r2SCAN molecular dynamics gives one impact of a neutral 25 eV Ar atom on reconstructed β-Si₃N₄(0001) without any termination (incidence along the surface normal, impact parameter 1.78 Å with respect to N at 0.8 Å depth and 0.46 Å with respect to Si at 1.9 Å depth, surface temperature 0 K, depth counted downward from the top host atom) (remark: one trajectory, not a mean) a projectile nearest-neighbour distance after 1.2 fs of 3.40 Å, a projectile nearest-neighbour distance after 7.1 fs of 2.87 Å, a projectile nearest-neighbour distance after 13.1 fs of 2.41 Å, a projectile nearest-neighbour distance after 19.2 fs of 2.10 Å, a projectile nearest-neighbour distance after 26.4 fs of 1.61 Å and a projectile nearest-neighbour distance after 28.3 fs of 1.58 Å.

r2SCAN molecular dynamics predicts that one impact of a neutral 25 eV Ar atom on trimethylsilylated amorphous SiO₂ (2.1 OSiMe3 and 2.1 OH per nm²) (normally incident, aim offset 0.1 Å from the highest Si atom, line passing H (1.8 Å above the top) at 1.55 Å and H (1.9 Å above the top) at 1.67 Å, slab 0 K, depth origin at the host's highest atom, increasing downward, negative above) (remark: one trajectory, not a mean; a learned potential made the glass) has a projectile nearest-neighbour distance after 1.2 fs of 2.96 Å, a projectile nearest-neighbour distance after 7.1 fs of 2.44 Å, a projectile nearest-neighbour distance after 13 fs of 2.04 Å, a projectile nearest-neighbour distance after 19 fs of 1.96 Å, a projectile nearest-neighbour distance after 26.7 fs of 1.76 Å and a projectile nearest-neighbour distance after 31.1 fs of 1.57 Å.

r2SCAN molecular dynamics gives one impact of a neutral 50 eV Ar atom on Si(100)-(2×1) surface with all dimers doubly occupied by H (one per dimer atom) (incident at 55° from the normal, on a line that passes 1.07 Å from H 1.4 Å above the top and 1.85 Å from Si at the top, slab at 0 K, depths below the host's highest atom, negative above it) (remark: one trajectory, not a mean) a projectile nearest-neighbour distance after 0.8 fs of 2.99 Å, a projectile nearest-neighbour distance after 5 fs of 2.40 Å, a projectile nearest-neighbour distance after 9.2 fs of 1.91 Å, a projectile nearest-neighbour distance after 13.5 fs of 1.68 Å, a projectile nearest-neighbour distance after 18.2 fs of 2.06 Å and a projectile nearest-neighbour distance after 23.1 fs of 2.09 Å.

r2SCAN molecular dynamics predicts that one impact of a neutral 25 eV Ar atom on aminated m-HfO₂(001) surface, with 3.8 nm⁻² bridging NH₂ and 3.8 nm⁻² bridging OH (perpendicular incidence, aimed 0.1 Å off the highest Hf atom, path 1.90 Å from H (1.2 Å above the top) and 1.82 Å from N (0.4 Å above the top), substrate at 0 K, depths from the host's highest atom, positive downward, negative above) (remark: one trajectory, not a mean) has a projectile nearest-neighbour distance after 1.2 fs of 3.00 Å, a projectile nearest-neighbour distance after 7.1 fs of 2.54 Å, a projectile nearest-neighbour distance after 13 fs of 2.20 Å, a projectile nearest-neighbour distance after 19 fs of 2.13 Å, a projectile nearest-neighbour distance after 25.1 fs of 1.94 Å and a projectile nearest-neighbour distance after 32 fs of 1.62 Å.

r2SCAN molecular dynamics gives one impact of a neutral 25 eV Ar atom on Ge(100)-(2×1) surface with all dimers doubly occupied by Cl (one per dimer atom) (normal-incidence trajectory aimed 0.1 Å off the highest atom (Cl), 0.10 Å from Cl at height 2.0 Å above the top and 0.69 Å from top-level Ge, slab at 0 K, depths from the highest host atom, positive downward) (remark: one trajectory, not a mean) a projectile nearest-neighbour distance after 70.6 fs of 3.91 Å, a projectile nearest-neighbour distance after 99.7 fs of 3.94 Å and a projectile nearest-neighbour distance after 129.7 fs of 4.05 Å.

r2SCAN molecular dynamics gives one impact of a neutral 50 eV Ar atom on Cu(111) without adsorbates (θi = 55° from the normal, impact parameters b1 = 1.03 Å and b2 = 1.82 Å (both top-layer Cu), Ts = 0 K, depth = 0 at the topmost host atom, negative above) (remark: one trajectory, not a mean) a projectile nearest-neighbour distance after 26.1 fs of 1.85 Å, a projectile nearest-neighbour distance after 30.6 fs of 1.46 Å, a projectile nearest-neighbour distance after 31.6 fs of 1.44 Å, a projectile nearest-neighbour distance after 45.8 fs of 1.72 Å, a projectile nearest-neighbour distance after 66 fs of 2.55 Å and a projectile nearest-neighbour distance after 80.8 fs of 3.24 Å.

r2SCAN molecular dynamics gives one impact of a neutral 5 eV H atom on Ru(0001) without adsorbates (incidence: normal, impact parameters: 0.77 Å (first-layer Ru) and 1.30 Å (Ru, 2.0 Å deep), slab temperature: 0 K, depth origin: topmost host atom, positive downward) (remark: one trajectory, not a mean; leaves out the loss to the electrons, which may be larger) a projectile nearest-neighbour distance after 11.6 fs of 1.54 Å, a projectile nearest-neighbour distance after 15 fs of 1.40 Å, a projectile nearest-neighbour distance after 18.4 fs of 1.90 Å, a projectile nearest-neighbour distance after 24.1 fs of 2.97 Å and a projectile nearest-neighbour distance after 28.1 fs of 3.40 Å.

r2SCAN molecular dynamics predicts that one impact of a neutral 15 eV Ar atom on initially bare W(110), after adding 14.2 F per nm² (incident along the normal, aimed at a point 0.1 Å from the middle of the widest gap between the top atoms, on a line that passes 1.92 Å from F 1.6 Å above the top and 1.74 Å from F 1.2 Å above the top, slab at 0 K, depths below the host's highest atom, negative above it) (remark: one trajectory, not a mean) has a projectile nearest-neighbour distance after 55.1 fs of 2.30 Å, a projectile nearest-neighbour distance after 69.2 fs of 2.36 Å, a projectile nearest-neighbour distance after 82.9 fs of 2.63 Å, a projectile nearest-neighbour distance after 96.1 fs of 2.96 Å and a projectile nearest-neighbour distance after 109.1 fs of 3.31 Å.

r2SCAN molecular dynamics predicts that one impact of a neutral 25 eV F atom on free sheet of graphene (incident along the normal, aimed at a point 0.1 Å from the highest C atom, on a line that passes 0.10 Å from C at the top and 1.36 Å from C at the top, slab at 0 K, depths below the host's highest atom, negative above it) (remark: one trajectory, not a mean) has a projectile nearest-neighbour distance after 0.6 fs of 2.96 Å, a projectile nearest-neighbour distance after 4.4 fs of 2.33 Å, a projectile nearest-neighbour distance after 8.2 fs of 1.69 Å, a projectile nearest-neighbour distance after 12.7 fs of 1.00 Å, a projectile nearest-neighbour distance after 13.9 fs of 0.94 Å and a projectile nearest-neighbour distance after 34.8 fs of 2.47 Å.

r2SCAN molecular dynamics predicts that one impact of a neutral 5 eV H atom on unsupported monolayer h-BN (perpendicular impact aimed 0.71 Å off a top B and 0.73 Å off a top N, slab held at 0 K, depths counted downward from the highest host atom, negative above it) (remark: one trajectory, not a mean) has a projectile nearest-neighbour distance after 14.2 fs of 1.81 Å, a projectile nearest-neighbour distance after 16.7 fs of 2.44 Å and a projectile nearest-neighbour distance after 19.1 fs of 3.09 Å.

r2SCAN molecular dynamics predicts that one impact of a neutral 25 eV Ar atom on bare anatase TiO2(101) (incident along the normal, aimed at a point 0.1 Å from the highest Ti atom, on a line that passes 1.58 Å from O at the top and 0.10 Å from Ti 0.9 Å below the top, slab at 0 K, depths below the host's highest atom, negative above it) (remark: one trajectory, not a mean) has a projectile nearest-neighbour distance after 45.8 fs of 2.47 Å, a projectile nearest-neighbour distance after 62.7 fs of 3.10 Å, a projectile nearest-neighbour distance after 79.3 fs of 3.39 Å, a projectile nearest-neighbour distance after 96 fs of 3.44 Å and a projectile nearest-neighbour distance after 114.4 fs of 3.62 Å.